Compound & Space group & System & experiment & Method & Remark & Result \\
\hline
Au$_4$Sr$_2$Ge$_3$Sb & C222 & - & - & GGA-PBEsol & - & DOS within ~0.4 eV of E$_F$ 0.373 states/eV per atom \\
Cu$_3$Pd$_7$ & C2/m & neutral vacant Cu site (next to 2 Cu and 10 Pd), 30 atoms/cell & - & r²SCAN & - & average outward breathing displacement of the defect's nearest neighbours -0.015 Å; max. displacement of host atoms 0.050 Å \\
CdCuCsSeS & C2/m & - & - & PET-OMAD-S (machine-learned potential) & doubtful: the cell and its end members may not have kept one structure & mixing enthalpy with respect to Cmme CsCuCdSe$_2$ and Cmme CsCuCdS$_2$ 3.255 meV per atom \\
BaMgBi2O5 & Immm & - & - & r²SCAN & - & volume 14.9 Å3/atom \\
Al$_3$Ru$_2$ & I4/mmm & Mo substitutional on Al (next to 6 Al and 8 Ru), substitution level 1/15 & - & PET-OMat-S (machine-learned potential) & - & substitution energy E$_{sub}$ 1.02 eV \\
(110)-oriented pyrite-type magnesium ditelluride surface & - & d$_{slab}$ = 12.4 Å & - & GGA-PBEsol & - & electron affinity χ 3.86 eV \\
NbCuSn & Pnma & (010) surface, 7.8 Å film & - & GGA-PBEsol & - & DOS within ~0.2 eV of E$_F$ 0.571 states/eV per atom \\
AsSeS & P1 & neutral vacant Se site (site 2 of 2), 36 atoms/cell & - & HSE06+D3(BJ) & - & computed widest gap in the density of states around E$_F$ 1.968 eV; computed energy gap between occupied and unoccupied states 1.968 eV \\
W2S2SeTe & Cm & sheet, 1 layer & - & r2SCAN+D3(BJ) & doubtful & electron affinity χ 4.04 eV \\
TaTiScO$_6$ & P4$_2$nm & - & - & GAM & - & effective mass of electrons 2.21 m0 \\
Co2PtNiAl4 & R-3m & neutral Co-on-Ni antisite, 32-atom cell, from the pure elements & - & r²SCAN & - & E$_f$ 0.28 eV \\
A15 GaNb$_3$ & Pm$\bar{3}$n & - & - & DFT-LDA & doubtful: it includes the strain energy of another functional's geometry & heat of formation -0.20 eV atom⁻¹ \\
(0001)-oriented lanthanum oxide surface & R$\bar{3}$c & d$_{slab}$ = 7.7 Å & La2O3 (C-form, Ia-3): optical gap 5.6 eV (film, onset of strong absorption, UV absorption edge) & HSE & - & computed minimum direct band gap 3.372 eV \\
PdLaP & P6$_3$/mmc & - & - & r²SCAN & doubtful & DOS within ~0.4 eV of E$_F$ 0.300 states/eV per atom \\
iridium(III) bromide & C2/m & - & - & r2SCAN+rVV10 & - & computed bandgap energy 1.74 eV \\
(010)-oriented NiFeY$_2$Ge$_4$ surface & Amm2 & d$_{slab}$ = 8.2 Å & - & r²SCAN & doubtful: the cells may differ in a second way, such as a distortion that only some of them made, so their differences needn't come from the stated change & E$_{vac}$ − E$_F$ 3.92 eV \\
Co$_2$MgB$_2$ & I4/mmm & - & - & HSE & - & DOS within ~0.4 eV of E$_F$ 0.145 states/eV per atom \\
cesium zirconate & Cmcm & neutral vacant Zr site, 36 atoms/cell & - & r²SCAN & - & total spin moment m$_s$ of the cell 4 μB; highest spin moment of any atom 0.610 μB \\
ZnCrZr$_2$ & P4/mmm & - & - & r2SCAN+rVV10 & - & volume 17.5 Å3/atom \\
SnZrS$_4$ & - & neutral Sn-on-Zr antisite in a sheet, 36 atoms/cell & - & r²SCAN & - & computed widest gap in the density of states around E$_F$ 1.478 eV; computed energy gap between occupied and unoccupied states 1.478 eV \\
Nb$_{11}$Hf & C2/m & neutral vacant Nb site (site 3 of 5), Nb-rich limit, 36-atom supercell & - & r2SCAN+SOC & doubtful: it includes the strain energy of another functional's geometry & E$_f$ 2.68 eV \\
GaAuSc & P$\bar{6}$m2 & - & - & HSE12 & - & DOS within ~0.4 eV of E$_F$ 0.290 states/eV per atom \\
(100)-oriented Sn$_3$IrLa surface & I4mm & d$_{slab}$ = 4.8 Å & - & HSE12s & - & computed bandgap energy 0.00 eV \\
clinopyroxene FeNaGe$_2$O$_6$ & - & - & - & PBEsol+DMFT & not the ground state & maximum long-time d-shell magnetic moment in the paramagnetic phase 4.723 μB; largest equal-time local magnetic moment of any d shell 4.749 μB \\
WO2Cl2 & - & S substituting for Cl in a sheet, 25% S & - & r²SCAN & doubtful & electron affinity χ 6.66 eV \\
Ba2IrO4 & P4/mmm & Cl substituting for O, 1 in 16 & - & HSE & not the ground state & cell length a 6.113 Å; unit cell dimension c 3.665 Å; average distance from the dopant atom to the nearest neighboring atom 2.461 Å; change in average atomic volume 1.990 % \\
Ti3Au4Al & I4/mmm & (100) surface, 8.8 Å film & - & HISS & - & total magnetic moment per atom 0.55 μB per atom \\
AlZn$_2$NO$_2$ & Cmc2$_1$ & - & - & GGA-PBEsol & - & effective mass of electrons 0.25 m0 \\
AlZn$_4$Cu$_3$Y$_2$ & P$\bar{4}$m2 & Ga substitutional on Al, substitution level 1/4 & - & GGA-PBEsol & - & DOS within ~0.4 eV of E$_F$ 0.525 states/eV per atom \\
(100)-oriented NiCaSb$_2$ surface & P4/nmm & d$_{slab}$ = 4.3 Å & - & SevenNet-0 (machine-learned potential) & - & specific surface energy 0.41 J/m2 \\
In$_{12}$AgMg$_3$ & P4/mmm & neutral vacant In site (site 1 of 5), 32 atoms/cell & - & GGA-PBEsol & - & DOS within ~0.4 eV of E$_F$ 0.439 states/eV per atom \\
AgPd$_4$Sc$_3$ & R$\bar{3}$m & Ni substitutional on Pd (next to 3 Ag, 6 Pd and 5 Sc), substitution level 1/16 & - & GGA-PBEsol & - & DOS within ~0.4 eV of E$_F$ 0.598 states/eV per atom \\